Computed values

α-quartz silicon dioxide, aluminum–zirconium complex (Al_{Si}–Zr_{Si}), in its lowest form at each charge / DD-r2SCAN (remark: the supercell may bias an open shell's anisotropy; not checked against measurements) / slope of the defect formation energy versus biaxial strain in the (001) plane (tensile positive) for charge state 0 -120 meV/% / strain sensitivity of the defect formation energy under [100] uniaxial tensile stress, signed minimum over orientations (q = 0) -92 meV/% / strain sensitivity of the defect formation energy under [100] uniaxial tensile stress, signed maximum over orientations (q = 0) -6 meV/%
monoclinic hafnium dioxide [P2₁/c], carbon–strontium complex (C_{O}–Sr_{Hf}), in its lowest form at each charge / HSE06 hybrid DFT (remark: the supercell may bias an open shell's anisotropy; not checked against measurements) / change in formation energy per unit tensile biaxial strain in the (001) plane for charge state -1 with the Fermi level at the valence band maximum -411 meV/% / dE^f/dε under [100] uniaxial tension, charge state -1, EF = EV -197 meV/%